Computed values

Experiment gives VO2 (P21/c) a cohesive energy of 5.96 eV per atom (heats of formation). Experiment gives VO2 (monoclinic, P21/c) a density of 4.65 g/cm³ (X-ray density). VO2 [Imma] (no spin) was studied in r2SCAN, where its calculated density equals 4.53 g/cm3, its E_coh equals 5.97 eV per atom and its density of states at the Fermi energy equals 0.442 per eV per atom. Measurements on SiO2 (amorphous, fused quartz glass) find a density of 2.2 g/cm³ (293 K). Measurements on SiO2 (quartz, P3121) find a cohesive energy of 1851 kJ/mol (0 K). Within PBE, SiO2 [Aea2] is found to have a calculated density of 2.56 g/cm3, an energy above the lowest-energy combination of other phases of 47 meV atom⁻¹ and an E_coh of 6.34 eV per atom. ZrCuAs [P6_3/mmc] was studied in r2SCAN, where its calculated density equals 7.72 g/cm3, its energy above the lowest-energy combination of other phases equals 178 meV atom⁻¹, its E_coh equals 4.86 eV per atom and its density of states at the Fermi energy equals 0.23 per eV per atom. Within r2SCAN+rVV10, Sr2GeAs2 [P2_1/c] is found to have a calculated density of 4.82 g/cm3, an energy above the lowest-energy combination of other phases of 23 meV atom⁻¹ and an E_coh of 3.87 eV per atom.